Computed values

* HfO<sub>8</sub>Sn<sub>2</sub>Zr (space group Pmmm): MACE-MPA-0 (machine-learned potential) shear modulus (Hill average) 85.40 GPa, Young's modulus (Hill average) 223.2 GPa
* AsMnS (space group Pnma): MACE-MPA-0 (machine-learned potential) (remark: not the ground state) shear modulus (Hill average) 9.68 GPa, Young's modulus (Hill average) 25.98 GPa, Poisson's ratio (Hill average) 0.343, longitudinal speed of sound in a polycrystal 3.062 km/s, transverse speed of sound in a polycrystal 1.499 km/s, elastic Debye temperature 182.2 K